{"compound": "Li2VO3(010)", "space_group": "Cc, No. 9", "system": "film thickness 12.7 Å", "method": "DFT-PBE", "net spin moment [μ_B/atom]": 0.17}
{"compound": "HfTiC", "space_group": "R3m, No. 160", "system": "substitutional P impurity at the C site (P_C), +0.5% equibiaxial strain parallel to (0001), P doping level 14.3%", "method": "DFT-PBE", "cell parameter a [angstrom]": 3.215, "c [angstrom]": 15.21, "mean dopant-site bond length (CN = 6) [angstrom]": 2.422, "relative change in volume per atom [%]": 1.263}
{"compound": "Cu2TlTe2", "space_group": "I4/mmm, No. 139", "method": "DFT-PBEsol", "DOS within ~0.2 eV of EF [states/eV per atom]": 0.321}
{"compound": "SiGe(100)", "space_group": "Pnma, No. 62", "system": "H-terminated 16.3 Å slab", "method": "DFT-HSE06", "electron affinity (EA) [eV]": 3.54}